## CaCu3Ga2O12Ta2 (Pn-3, #201), at 600 K
r2SCAN meta-GGA results
frequency below which heat is carried in 100 nm grains (50%): 73 cm-1
frequency below which heat is carried in 100 nm grains (90%): 241 cm-1

## Ir3Y5 (P4/ncc, #130)
r2SCAN meta-GGA results
rms displacement along one axis at 298 K (Y): 0.092 Å
rms displacement along one axis at 298 K (Ir): 0.094 Å

## Ga(NH3)F3 (Aem2), holes
HSE06 with spin–orbit coupling results
remark: The holes are so heavy that they may hop rather than move in bands, which the calculation assumes
Seebeck coefficient at 900 K (doping 1e+18 per cm³): 891 μV/K
Seebeck coefficient at 900 K (doping 1e+19 per cm³): 693 μV/K
Seebeck coefficient at 900 K (doping 1e+20 per cm³): 494 μV/K
Seebeck coefficient at 900 K (doping 1e+21 per cm³): 295 μV/K

## O7Sc3Ta (C222_1, #20)
r2SCAN meta-GGA results
volume: 11.7 Å³ per atom

## GaH8LiN4 (P2_1, #4)
r²SCAN+rVV10 results
nearest neighbours (N–H): 1.01 Å
nearest neighbours (Ga–N): 1.91 Å
nearest neighbours (Li–N): 2.05 Å

## AsInS4 (I-4, #82)
r²SCAN+rVV10 results
rms displacement at 298 K (In, c): 0.130 Å
rms displacement at 298 K (In, perpendicular to c): 0.119 Å
rms displacement at 298 K (As, c): 0.109 Å
rms displacement at 298 K (As, perpendicular to c): 0.112 Å
rms displacement at 298 K (S, c): 0.146 Å
rms displacement at 298 K (S, perpendicular to c): 0.129 Å

## In2O5Ti (Cmcm, #63), positive charge carriers (holes)
r²SCAN with spin–orbit coupling results
highest power factor over relaxation time (300 K): 16 ×10¹⁰ W/(m K² s)
highest power factor over relaxation time (600 K): 28 ×10¹⁰ W/(m K² s)
highest power factor over relaxation time (900 K): 35 ×10¹⁰ W/(m K² s)

## MnPRh (P-62m, #189)
r2SCAN meta-GGA results
formation energy: -0.74 eV per atom

## Ba5OSb2Se (P4/mmm, #123), n-type conduction
r²SCAN with spin–orbit coupling results
remark: The undoped crystal's own electrons and holes change the coefficient by 10 μV/K or more up to 10¹⁸ per cm³ at 900 K, and the second set's often at heavier doping and lower temperature too. Those values hang on the gap, and on giving electrons and holes the same relaxation time. r2SCAN usually makes a gap too narrow. HSE06 gives these bands a gap of 0.94 eV
Seebeck coefficient at 900 K (doping 1e+18 per cm³): -392 μV/K
Seebeck coefficient at 900 K (doping 1e+19 per cm³): -331 μV/K
Seebeck coefficient at 900 K (doping 1e+20 per cm³): -174 μV/K
Seebeck coefficient at 900 K (doping 1e+21 per cm³): -107 μV/K

## Ge2STe (P2_1/m, #11)
r2SCAN meta-GGA results
remark: without LO-TO splitting
highest zone-center phonon frequency: 296 cm⁻¹

## O5PbTi2 (Pmmn, #59), at 300 K
r2SCAN meta-GGA results
lattice thermal conductivity within one 100 nm grain (a): 3.6 W/(m K)
lattice thermal conductivity within one 100 nm grain (b): 2.6 W/(m K)
lattice thermal conductivity within one 100 nm grain (c): 1.2 W/(m K)

## AgCuAl2Te4 (I-4)
r²SCAN+rVV10 results
compliances at 0 K (S11 + S12): 17.1 1/TPa
compliances at 0 K (S13): -10.7 1/TPa
compliances at 0 K (S33): 27.5 1/TPa